{"formula": "orthorhombic calcium nickel uranium sulfide (CaNiUS3)", "sg": "#63", "xc": "HSE06", "calculated bandgap [eV]": 1.12}
{"formula": "monoclinic InSeBr", "sg": "#14", "xc": "r²SCAN+rVV10", "calculated bandgap [eV]": 2.20}